| Formula | Symmetry | Functional | Remark | Magnetization M [μB/atom] |
|---|---|---|---|---|
| Nd2SbTe3 | Pccm | r2SCAN+rVV10 | 4f moments left out | 0.00 |
| CaO₂H₂-II | - | r2SCAN+rVV10 | - | 0.00 |
| NbSBr₂ | C2, No. 5 | r2SCAN+D4 | - | 0.00 |
| SnAgNaO₃ | C2/m, No. 12 | DFT-r2SCAN | - | 0.00 |
| AuSrGe | P-6m2, No. 187 | DFT-PBE | - | 0.00 |
| PtPd₂Li₃ | P-62m, No. 189 | DFT-r2SCAN | - | 0.00 |
| Al₂FeTi | P4/mmm, No. 123 | DFT-r2SCAN | - | 0.00 |
| lucabindiite (KAs₄O₆Cl) | - | rev-vdW-DF2 | - | 0.00 |
| Rb₂Al₂O₇B₂ | P-31c, No. 163 | DFT-r2SCAN | - | 0.00 |
| AlAgSr | P2₁3, No. 198 | DFT-r2SCAN | - | 0.00 |
| NaRbSiF₆ | F-43m, No. 216 | DFT-r2SCAN | - | 0.00 |
| LiCl | F-43m | r2SCAN+rVV10 | - | 0.00 |
| VTi₆C | R3m, No. 160 | DFT-r2SCAN | - | 0.00 |
| LaSrBr₅ | Cc, No. 9 | DFT-r2SCAN | - | 0.00 |
| KHSe | R3m | r2SCAN+rVV10 | - | 0.00 |
| HfZnAs2 | P3m1 | r2SCAN+rVV10 | - | 0.00 |
| Nb₄N₅ | I4/m, No. 87 | DFT-r2SCAN | - | 0.00 |
| BeIBr | Pmc2₁, No. 26 | rev-vdW-DF2 | - | 0.00 |
| LaGa2 | P6/mmm | DFT-r2SCAN | - | 0.00 |
| MgBC | P63/mmc | DFT-PBEsol | - | 0.00 |
| Ag₂ThAs₂ | P-3m1, No. 164 | DFT-HSE06 | - | 0.00 |
| Sn₃PtSiO₄ | R3m, No. 160 | r2SCAN+rVV10 | - | 0.00 |
| Hg₂AsBr | Pmma, No. 51 | r2SCAN+rVV10 | - | 0.00 |
| Sn₂LaLi | Cmcm, No. 63 | r2SCAN+rVV10 | - | 0.00 |
| infinite-layer SrCuO2 | P4/mmm | DFT-r2SCAN | - | 0.00 |
| HgIn2S4 | Fd-3m | r2SCAN+rVV10 | - | 0.00 |
| BaYbNi2P2 | P-3m1 | DFT-r2SCAN | - | 0.00 |
| Pb₂TeO₅ | C2/c, No. 15 | DFT-HSE06 | - | 0.00 |
| TiReTc | P4/mmm | DFT-r2SCAN | - | 0.00 |
| SrLiSb | P-6m2, No. 187 | DFT (LDA) | - | 0.00 |
| GaMg₃Sb₃ | P2/m, No. 10 | DFT-r2SCAN | - | 0.00 |
| UPb₃O₆ | Pnma, No. 62 | DFT-r2SCAN | - | 0.00 |